When orthorhombic CdCsClI2 (space group Pmmm, No. 47) ((010) plane strained biaxially by +1%, remaining dimensions unchanged) is calculated with DFT-PBE (remark: doubtful), the hole mass (harmonic mean over directions) is 0.656 m_e.